Computed values

reaction 7 Al(CH3CH(CH2)CH3)3(g) + 2 Ni(acac)2(g) → Ni2Al3(s) + 4 Al(CH3CH(CH2)CH3)2(acac)(g) + 13 CH3C(CH2)CH3(g) + 13/2 H2(g), acac: acetylacetonate by optB88-vdW//rev-vdW-DF2 (remark: this method missed its lab check, putting depositions too far uphill) → electronic reaction energy -2.83 eV, reaction free energy with each gas at 1 bar (200 °C) -14.51 eV, reaction free energy with each gas at 1 bar (300 °C) -16.57 eV, reaction free energy with each gas at 1 bar (400 °C) -18.64 eV
reaction Ru(Me-amd)2(CO)2(g) + 3/2 SiH4(g) → Ru(s) + 3/2 SiH3N(C(CH3)(NCH3))(CH3)(g) + 1/2 C2H6(g) + CH2NH(g) + 2 CO(g), Me-amd: N,N'-dimethylacetamidinate by r²SCAN+rVV10//rev-vdW-DF2 (remark: this method missed its lab check, putting depositions too far uphill) → electronic reaction energy 1.61 eV, reaction free energy with each gas at 1 bar (200 °C) -0.33 eV, reaction free energy with each gas at 1 bar (300 °C) -0.72 eV, reaction free energy with each gas at 1 bar (400 °C) -1.11 eV
reaction WH2Cp2(g) + 4 CH3CH2OH(g) → W(s) + 4 CH3CHO(g) + 5 C2H4(g) by optB88-vdW//rev-vdW-DF2 (remark: this method missed its lab check, putting depositions too far uphill) → electronic reaction energy 2.79 eV, reaction free energy with each gas at 1 bar (200 °C) -1.06 eV, reaction free energy with each gas at 1 bar (300 °C) -1.77 eV, reaction free energy with each gas at 1 bar (400 °C) -2.48 eV
overall reaction PtF<sub>6</sub>(g) + 3 CH<sub>3</sub>CH(CH<sub>3</sub>)OH(g) → Pt(s) + 3 CH<sub>3</sub>C(CH<sub>3</sub>)O(g) + 6 HF(g) by optB88-vdW//rev-vdW-DF2 (remark: this method missed its lab check, putting depositions too far uphill) → electronic reaction energy -6.19 eV, reaction free energy with each gas at 1 bar (200 °C) -10.14 eV, reaction free energy with each gas at 1 bar (300 °C) -10.89 eV, reaction free energy with each gas at 1 bar (400 °C) -11.64 eV
reaction 21/2 [AlH(CH3)2]2(g) + 9/4 [CuCl]4(g) → Cu9Al4(s) + 8 Al(CH3)3(g) + 9 Al(CH3)2Cl(g) + 21/2 H2(g) by rev-vdW-DF2 (remark: this method missed its lab check, putting depositions too far uphill) → electronic reaction energy -7.94 eV, reaction free energy with each gas at 1 bar (200 °C) -18.49 eV, reaction free energy with each gas at 1 bar (300 °C) -20.51 eV, reaction free energy with each gas at 1 bar (400 °C) -22.54 eV
reaction Zr(N(CH3)2)4(g) + 3 [Al(CH3)2Cl]2(g) → ZrAl3(s) + 3 Al(CH3)Cl2(g) + 4 CH3NCH2(g) + 2 H2(g) + 9 CH3(g) by r²SCAN+rVV10//rev-vdW-DF2 (remark: this method missed its lab check, putting depositions too far uphill) → electronic reaction energy 24.49 eV, reaction free energy with each gas at 1 bar (200 °C) 13.25 eV, reaction free energy with each gas at 1 bar (300 °C) 11.25 eV, reaction free energy with each gas at 1 bar (400 °C) 9.27 eV
reaction ScBr<sub>3</sub>(g) + 5/2 SiH<sub>3</sub>Cl(g) → ScSi(s) + 3/2 SiBr<sub>2</sub>(g) + 5/2 H<sub>2</sub>(g) + 5/2 HCl(g) by r²SCAN+rVV10//rev-vdW-DF2 (remark: this method missed its lab check, putting depositions too far uphill) → electronic reaction energy 4.73 eV, reaction free energy with each gas at 1 bar (200 °C) 2.97 eV, reaction free energy with each gas at 1 bar (300 °C) 2.64 eV, reaction free energy with each gas at 1 bar (400 °C) 2.30 eV
overall reaction Ni(CO)<sub>4</sub>(g) + 4 N<sub>2</sub>O(g) → Ni(s) + 4 CO<sub>2</sub>(g) + 4 N<sub>2</sub>(g) by RPBE//rev-vdW-DF2 (remark: this method missed its lab check, putting depositions too far uphill) → electronic reaction energy -11.17 eV, reaction free energy with each gas at 1 bar (200 °C) -12.98 eV, reaction free energy with each gas at 1 bar (300 °C) -13.33 eV, reaction free energy with each gas at 1 bar (400 °C) -13.69 eV
reaction ZrCpCl3(g) + Si2H6(g) → ZrSi2(s) + CpH(g) + H2(g) + 3 HCl(g) by r²SCAN+rVV10//rev-vdW-DF2 (remark: this method missed its lab check, putting depositions too far uphill) → electronic reaction energy 3.46 eV, reaction free energy with each gas at 1 bar (200 °C) 1.79 eV, reaction free energy with each gas at 1 bar (300 °C) 1.45 eV, reaction free energy with each gas at 1 bar (400 °C) 1.12 eV
reaction 2 Co(acac)3(g) + 11 SiCl4(g) → Co2Si(s) + 10 SiCl2(g) + 9 C2H2(g) + 12 CO(g) + 24 HCl(g), acac: acetylacetonate by optB88-vdW//rev-vdW-DF2 (remark: this method missed its lab check, putting depositions too far uphill) → electronic reaction energy 72.84 eV, reaction free energy with each gas at 1 bar (200 °C) 36.11 eV, reaction free energy with each gas at 1 bar (300 °C) 29.44 eV, reaction free energy with each gas at 1 bar (400 °C) 22.78 eV
reaction 4 TiCpCl3(g) + 2 SiH4(g) → TiSi2(s) + 3 TiCl4(g) + 26/3 C2H2(g) + 8/3 CH4(g) by rev-vdW-DF2 (remark: this method missed its lab check, putting depositions too far uphill) → electronic reaction energy 17.98 eV, reaction free energy with each gas at 1 bar (200 °C) 11.13 eV, reaction free energy with each gas at 1 bar (300 °C) 9.79 eV, reaction free energy with each gas at 1 bar (400 °C) 8.45 eV
reaction Cu(hfac)(cod)(g) + 2 Al(CH3)3(g) → CuAl2(s) + cod(g) + CHCCHCCF2(g) + 2 HCHO(g) + 4 CH3F(g) + 1/2 H2(g), cod: 1,5-cyclooctadiene, hfac: hexafluoroacetylacetonate by RPBE//rev-vdW-DF2 (remark: this method missed its lab check, putting depositions too far uphill) → electronic reaction energy 5.00 eV, reaction free energy with each gas at 1 bar (200 °C) 0.98 eV, reaction free energy with each gas at 1 bar (300 °C) 0.20 eV, reaction free energy with each gas at 1 bar (400 °C) -0.56 eV
reaction 4 Ti(CH3)Cl3(g) → Ti(s) + 3 TiCl4(g) + 4 CH3(g) by RPBE//rev-vdW-DF2 (remark: this method missed its lab check, putting depositions too far uphill) → electronic reaction energy 6.77 eV, reaction free energy with each gas at 1 bar (200 °C) 4.70 eV, reaction free energy with each gas at 1 bar (300 °C) 4.33 eV, reaction free energy with each gas at 1 bar (400 °C) 3.96 eV
reaction 2 Ni(iPr-dad)2(g) + SiCl4(g) → Ni2Si(s) + 2 iPr-dad(g) + 6 C2H4(g) + 4 HCN(g) + 4 HCl(g), iPr-dad: 1,4-diisopropyl-1,4-diazabutadiene by r²SCAN+rVV10//rev-vdW-DF2 (remark: this method missed its lab check, putting depositions too far uphill) → electronic reaction energy 14.62 eV, reaction free energy with each gas at 1 bar (200 °C) 2.93 eV, reaction free energy with each gas at 1 bar (300 °C) 0.77 eV, reaction free energy with each gas at 1 bar (400 °C) -1.37 eV
reaction Ti(N(CH3)2)4(g) + 6 Al(CH3)2Cl(g) + 5/2 H2(g) → Al3Ti(s) + 3 Al(CH3)Cl2(g) + 4 CH3NCH2(g) + 9 CH4(g) by optB88-vdW//rev-vdW-DF2 (remark: this method missed its lab check, putting depositions too far uphill) → electronic reaction energy 0.21 eV, reaction free energy with each gas at 1 bar (200 °C) -2.92 eV, reaction free energy with each gas at 1 bar (300 °C) -3.59 eV, reaction free energy with each gas at 1 bar (400 °C) -4.23 eV
the reaction Ni(iPr-amd)2(g) + AlI3(g) + 1/2 H2(g) → NiAl(s) + 2 CH3CH(CH3)NC(CH3)NC(CH3)CH3(g) + 3 HI(g), iPr-amd: N,N'-diisopropylacetamidinate by r²SCAN+rVV10//rev-vdW-DF2 (remark: this method missed its lab check, putting depositions too far uphill) → electronic reaction energy 2.55 eV, reaction free energy with each gas at 1 bar (200 °C) 0.14 eV, reaction free energy with each gas at 1 bar (300 °C) -0.29 eV, reaction free energy with each gas at 1 bar (400 °C) -0.70 eV